Formula; Space group; Case; Functional; Remark; Result
rhombohedral LaAlO3; #167; As interstitial (As(i)); DD-RSH-CAM; the guest may have taken a host atom's site; "distance from the As atom to its nearest neighbour, O (charge +5) 1.74 Å; distance from the As atom to its nearest neighbour, Al (charge -3) 2.22 Å"
trigonal YOF; -; F-site As (AsF); HSE06; -; "distance from the As atom to its nearest neighbour, O (charge +6) 1.83 Å; displacement of the As atom from the lattice site (charge +6) 2.04 Å; displacement of the As atom from the lattice site (charge +4) 2.19 Å; displacement of the As atom from the lattice site (charge +2) 2.08 Å"